We ran DFT-r2SCAN on the 197Au Mössbauer spectrum of Ba2Au6ZnAl (R-3m) and found that its quadrupole splitting (Au) is -2.31 mm/s, its field gradient Vzz (Au) is -21.4 ×10²¹ V/m² and its field gradient's asymmetry (Au) is 0.33. We ran DFT-r2SCAN on the 197Au Mössbauer spectrum of HfAuZn2 (Cmcm) and found that its quadrupole splitting (Au) is 2.68 mm/s, its field gradient Vzz (Au) is 25.0 ×10²¹ V/m² and its field gradient's asymmetry (Au) is 0.23. We ran DFT-r2SCAN on the 197Au Mössbauer spectrum of Mg5IrAu (P4/mmm) and found that its quadrupole splitting (Au) is 2.15 mm/s, its field gradient Vzz (Au) is 20.3 ×10²¹ V/m² and its field gradient's asymmetry (Au) is 0.00. We ran DFT-r2SCAN on the 193Ir Mössbauer spectrum of K2IrTe3O12 (C2/m) and found that its quadrupole splitting (Ir) is 3.82 mm/s, its field gradient Vzz (Ir) is 22.5 ×10²¹ V/m² and its field gradient's asymmetry (Ir) is 0.79. When the 197Au Mössbauer spectrum of Ba2AuF6 (Cmce) is calculated with DFT-r2SCAN, the quadrupole splitting (Au) is 0.65 mm/s, the field gradient Vzz (Au) is 5.84 ×10²¹ V/m² and the field gradient's asymmetry (Au) is 0.57. When the 197Au Mössbauer spectrum of Pd4Au4Sn (I4/mmm) is calculated with DFT-r2SCAN, the quadrupole splitting (Au) is -0.98 mm/s, the field gradient Vzz (Au) is -8.76 ×10²¹ V/m² and the field gradient's asymmetry (Au) is 0.57. We ran DFT-r2SCAN on the 193Ir Mössbauer spectrum of CoIr (Pmmn) and found that its quadrupole splitting (Ir) is -0.20 mm/s, its field gradient Vzz (Ir) is -1.23 ×10²¹ V/m² and its field gradient's asymmetry (Ir) is 0.67. We ran DFT-r2SCAN on the 197Au Mössbauer spectrum of Cu2Au4Zn (I4/mmm) and found that its quadrupole splitting (Au) is 1.93 mm/s, its field gradient Vzz (Au) is 17.4 ×10²¹ V/m² and its field gradient's asymmetry (Au) is 0.50.